Task: estimate the r2SCAN result for I trapped at a vacancy of Si in TiSi2 [Fddd] (I next to 5 Ti and 9 Si).
Answer: partial charge on iodine from Bader analysis -0.70 e and I Bader volume 21.8 Å³